Cs2Pb2Se3 in No. 15 by r2SCAN+rVV10 => bulk modulus K 21 GPa
FeCo4Ni7 in No. 2 by DFT (r2SCAN) => maximum on-site magnetic moment 3.06 Bohr magnetons, spontaneous magnetization 1.39 T, abs((N_↑ − N_↓)/(N_↑ + N_↓)) at EF 66 %, ferromagnetic stabilization energy relative to the lowest competing magnetic order 78 meV per magnetic atom
Er2CuAl(110) surface in No. 123 by r2SCAN+rVV10 => surface energy γ 1.4 J m⁻²
Sc5O7(10-2) surface in No. 12 by DFT (r2SCAN) => surface energy γ 1.1 J m⁻²
AgCdInS3 in No. 8 by HSE06+D3 => volume 24 Å^3/atom
ErMgAu in P-62m by DFT (r2SCAN) => bulk modulus K 81 GPa
Sc6Ni2Ge in No. 189 by DFT (r2SCAN) => volume 20 Å^3/atom
ZnGa2GeN4 in No. 31 by r2SCAN+rVV10 => ρ 6.11 g/cm³, energy above the convex hull of competing phases -1 meV/atom, E_coh per atom 4.40 eV/atom
Zn5In2S8 in I-4m2 by DFT (LDA) => formation energy -0.7 eV/atom
Cu2ZrIn in No. 225 by DFT (r2SCAN) => ρ 8.50 g/cm³, energy above the convex hull of competing phases -27 meV/atom, E_coh per atom 4.25 eV/atom, electronic DOS g(EF) 0.32 per eV per atom
CdTe in No. 180, hydrogen interstitial (H(i)) by a hydrogen-like model (on r2SCAN+rVV10's band mass) (remark: a hydrogen-like estimate) => energy separation between the deepest defect level and the nearest band edge 0.00 eV, donor ionisation energy (EC − ED) 0.00 eV
BaPd4B in No. 62 by DFT (r2SCAN) => bulk modulus K 105 GPa
In2AlN3 in No. 44 by the study of doping limits (r2SCAN+rVV10, against HSE06's band edges) => p-type doping limit above the VBM 0.14 eV, n-type doping limit below the conduction band minimum -2.19 eV
Zr2Ni3Si(11-20) surface in No. 194, non-spin-polarized by DFT (r2SCAN) => WF 4.5 eV
Y2W3Ge4 in No. 62 by DFT (r2SCAN) => formation energy -0.4 eV/atom
Ti2AsTe2 in No. 166 by r2SCAN+rVV10 => bulk modulus K 44 GPa
CaPdSn(101) surface in No. 62 by RPBE => RPBE ΔE_ads(*C) 3.665 eV, adsorption energy of CH3 calculated with the RPBE functional 0.86 eV, RPBE ΔΔE_ads (C − CH3) 2.80 eV
BaPtAuSn2 in P4/nmm, (111) surface by DFT (r2SCAN) => WF 3.7 eV
UTaC2 in No. 166, non-spin-polarized by DFT (r2SCAN) => formation energy -0.6 eV/atom
Y7Cu16IrO32 in C2 by r2SCAN+U => net magnetization 0.1 μB per atom
In2GeSe in No. 122 by QSGW => minimum direct band gap (QSGW) 0.49 eV
Hf2AlSi2(100) surface in No. 127 by DFT (r2SCAN) => surface energy γ 1.4 J m⁻²
CaNiGa4(010) surface in No. 63 by DFT (r2SCAN) (remark: on (010), next to Ga) => r2SCAN dissociative adsorption energy of H2 (adjacent fragments) 0.02 eV
Ag2HgSnSeS3 in Cm by r2SCAN+rVV10 => modulus of rigidity 12 GPa, Young's modulus 34 GPa
TiNb4Mo3(112) surface in No. 47 by DFT (r2SCAN) => surface energy γ 2.5 J m⁻²
C14 Laves phase NbFe2 in No. 194 by DFT (r2SCAN) => net magnetization 1.5 μB per atom
Y4MgPd(100) surface in No. 216 by DFT (r2SCAN) => surface energy γ 1.1 J m⁻²
NdCu2Sn2 in No. 12 by r2SCAN+rVV10 => modulus of rigidity 44 GPa, Young's modulus 115 GPa
ZnMnGeO4 in No. 62 by r2SCAN+U+rVV10 => volume 12 Å^3/atom
La3ZnSi3 in Cmcm by DFT (r2SCAN) => net magnetization 0.1 μB per atom
Zr4Co2N in No. 227 by DFT (r2SCAN) => elongation of the equilibrium crystal shape 1, flatness of the equilibrium crystal shape 1, weighted surface energy of the Wulff shape 2.11 J m⁻², energy of formation for a particle 5 nanometres in size -0.464 eV/atom, ECS sphericity 0.98
Hf3Ru3SnAs2(10-10) surface in No. 189 by DFT (r2SCAN) => surface energy γ 1.9 J m⁻²